Calculated properties

Cu2CdSnS4 [Pmn21], Al on Sn's site, in the growth that favours it most | r²SCAN with HSE06 band edges | formation energy with the Fermi level at midgap 0.38 eV
Ti3InN [Pm-3m], (100) surface, ending in TiIn over Ti2N and, on the other side, ending in Ti2N over TiIn | DFT (r2SCAN) | average surface energy of the two slab faces 1.77 J/m^2 | mean tensile surface stress τ (in-plane average) 4.0 N/m